PBEsol ΔSCF on r²SCAN+rVV10 geometries run on α-cristobalite SiO2(101) with 4.9 single silanols per nm², C atom (in C10H25HfN2O; bonded to 2 H, N and C; one of 2 alike) of the adsorbed product of the step O-Hf(NEtMe)3* + tBuOH → O-Hf(NEtMe)2(OtBu)* + HNEtMe (earlier: Hf(NEtMe)4 binds at O-H and loses NEtMe as HNEtMe), coverage 0.61 per nm² (remark: not checked against measurements; the product may have lower forms) finished: core-level C 1s binding-energy shift (relative to C bonded to 2 H, N and C in gaseous Hf(NEtMe)4) = -0.28 eV
r²SCAN ΔSCF on r²SCAN+rVV10 geometries run on clean a-InGaZnO4 slab, surface Zn atom (bonded to 3 O, and to N of the adsorbate; 1.5 Å below the adsorbate-free surface's top heavy atom) beside intact adsorbed Zr(NMe2)4, areal coverage of 0.86 per square nanometer (remark: its lab check passed, but had no case like this; one small patch, and a learned potential made the glass; partly dissociated, with a bond stretched by over 18%; its calibration, in a metal, may not carry over) finished: core-level Zn 2p3/2 binding energy (from the vacuum level of the adsorbate-free surface, calibrated to one measured line) = 1027.45 eV